Simulation summary

With DFT (LDA), we obtain for GaNiPtRh [F-43m] (+2.25% biaxial strain parallel to (110), zero out-of-plane strain) a calculated band gap of 0.00 eV.
Calculations on NiPtTi<sub>2</sub>Si<sub>2</sub> [R3m] (-1.2% strain applied along the [11-20] axis) with DFT (r2SCAN) yield a median energy of the optical transitions of 2.978 eV, an energy relative to the unstrained cell of 1.661 meV/atom and a uniaxial stress, positive in tension of -2.659 GPa.
With DFT-PBEsol, we obtain for GePtO<sub>4</sub> [I4<sub>1</sub>md] a lowest optical phonon at the zone centre (negative if imaginary) of -36.79 cm⁻¹.
Calculations on K2Hf2O5 [C2/m] with TPSS yield a volume of 18.6 Å³/atom.
Calculations on Ta2Co3NiSi6 [R3m] with PET-OMAD-S (machine-learned potential) yield a volume of 13.7 Å³/atom.
With DFT (r2SCAN), we obtain for ordered Si<sub>0.5</sub>Ge<sub>0.3</sub>Sn<sub>0.2</sub> [Cm] (-1.5% strain applied along the [001] axis) an energy relative to the unstrained cell of 2.642 meV/atom and a uniaxial stress, positive in tension of -2.324 GPa.
With DFT-PBEsol, we obtain for ZnMn<sub>2</sub>C [R-3m] a net moment of 0.93 μB/atom.
Calculations on CN<sub>6</sub>O [Pnma] (P = 4 GPa) with HSE06+D3(BJ) yield an onset of strong absorption (10 per μm) of 4.733 eV, a reflectance at 589 nm of 11.31 %, a refractive index at 589 nm of 2.013, an extinction coefficient at 589 nm of 0.000, a refractive index at 193 nm of 1.318 and an extinction coefficient at 193 nm of 0.594.
With DFT (r2SCAN), we obtain for Ge<sub>5</sub>C [Fmmm] (at the lattice parameters of Si<sub>5</sub>C) a density of states within about 0.4 eV of the Fermi level of 0.152 states/eV per atom.
With hybrid DFT (HSE06), we obtain for ordered Hf<sub>1.5</sub>Ti<sub>0.5</sub>CrSi<sub>2</sub> [Amm2] (+2% strain applied along the [100] axis) a density of states within about 0.2 eV of the Fermi level of 0.320 states/eV per atom, an energy relative to the unstrained cell of 3.799 meV/atom and a uniaxial stress, positive in tension of 3.902 GPa.
Calculations on ordered Hf<sub>0.5</sub>Zr<sub>0.5</sub>Fe<sub>2</sub> [F-43m] (+2% uniaxial deformation along [001], cell otherwise fixed) with DFT-PBEsol yield an energy relative to the unstrained cell of 4.070 meV/atom and a uniaxial stress, positive in tension of 4.956 GPa.
With DFT (LDA), we obtain for Li2HgSiS3Se [Cm] a volume of 20.1 Å³/atom.